First-principles data

crystal & symmetry & system & experiment & functional & remark & result \\
\hline
rhombohedral Ce$_{2}$H$_{4}$S & R$\bar{3}$m & - & - & r²SCAN shifted to the HSE06 gap & - & theoretical onset above band gap 0.02 eV; efficiency of an ideal solar cell 0.5 μm thick by direct absorption 8.8 % \\
rhombohedral Ti$_{2}$Fe$_{3}$Ge & R$\bar{3}$m & - & - & r²SCAN + spin-orbit coupling & - & orbital moments (spins along c, Ti) -0.020 μB; orbital moments (spins along c, Fe) 0.047 μB; orbital moments (spins along a, Ti) -0.027 μB; orbital moments (spins along a, Fe) 0.051 μB \\
trigonal CrPaZrO$_{6}$ & P$\bar{3}$1c & - & - & r²SCAN + spin-orbit coupling & - & magnetic anisotropy constant 0.14 MJ/m³; magnetic anisotropy energy 0.097 meV per magnetic atom; magnetic anisotropy field 1.1 T; magnetic hardness parameter 1.34; bound on the energy product 19 kJ/m³ \\
monoclinic Pt$_{4}$Au$_{2}$Si$_{7}$ & C2/m & - & - & r²SCAN & - & field gradient Vzz (Au) 12.7 ×10²¹ V/m²; field gradient's asymmetry (Au) 0.88; quadrupole coupling size (Au) 167 MHz; highest NQR line (Au) 93.9 MHz \\
trigonal ScCrI$_{6}$ & P$\bar{3}$1m & - & - & r²SCAN + spin-orbit coupling & - & magnetic anisotropy constant 0.097 MJ/m³; magnetic anisotropy energy 0.18 meV per magnetic atom \\
orthorhombic Ba$_{2}$La$_{2}$O$_{5}$ & Pnma & electrons as charge carriers & - & HSE06 + spin-orbit coupling & - & Seebeck coefficient at 900 K (doping 1e+21 per cm³) -41 μV/K \\
ramsdellite titania & Pnma & - & - & r²SCAN & - & hole polaron mass 4.9 m_e \\
antifluorite magnesium stannide & - & - & formation enthalpy -76.57 kJ/mol & SCAN & - & energy of formation -0.2 eV/atom \\
hexagonal Nb$_{2}$FeAl$_{3}$ & P6$_{3}$/mmc & - & - & r²SCAN + spin-orbit coupling & - & orbital moments (spins along a, Fe) 0.078 μB \\
Ruddlesden-Popper strontium orthotitanate & I4/mmm & - & - & r²SCAN & - & electron polaron mass 1.7 m_e \\
ErVO3 & Pnma & - & ordered moment 1.2 μB (distorted perovskite, for V, 4.2 K, neutron diffraction) & HSE06 & 4f moments left out & sizes of the largest moments within atomic spheres (V) 1.52 μB \\
orthorhombic Cr$_{3}$Ni$_{4}$Rh$_{4}$ & Immm & - & - & r²SCAN & - & electrons per atom (filled shells, Cr 3d) 5.0; band centre from the Fermi level (filled shells, Cr 3d) -2.26 eV; electrons per atom (filled shells, Ni 3d) 8.8; band centre from the Fermi level (filled shells, Ni 3d) -2.03 eV; electrons per atom (filled shells, Rh 4d) 8.3; band centre from the Fermi level (filled shells, Rh 4d) -3.01 eV \\
tetragonal ScPdPtAu & I$\bar{4}$m2 & - & - & r²SCAN & - & field gradient Vzz (Pt) 16.6 ×10²¹ V/m²; field gradient's asymmetry (Pt) 0.00; field gradient Vzz (Au) -23.4 ×10²¹ V/m²; field gradient's asymmetry (Au) 0.00 \\
tetragonal GdBi$_{2}$O$_{4}$Br & P4/mmm & - & - & r²SCAN + spin-orbit coupling & - & orbital moments (spins along c, Gd) 0.016 μB; orbital moments (spins along [110], Gd) 0.016 μB \\
trigonal Sr$_{3}$TeS$_{2}$ & P$\bar{3}$m1 & - & - & HSE06 + spin-orbit coupling & - & undoped conductivity over relaxation time (a, 900 K) 2.3e-05 ×10¹⁸ per Ω m s; undoped conductivity over relaxation time (c, 900 K) 1.4e-05 ×10¹⁸ per Ω m s \\
orthorhombic Mg$_{5}$AuIn$_{2}$ & Pbam & 197Au Mössbauer spectrum & - & r²SCAN & - & quadrupole splitting (Au) 0.92 mm/s; field gradient Vzz (Au) 8.28 ×10²¹ V/m²; field gradient's asymmetry (Au) 0.56 \\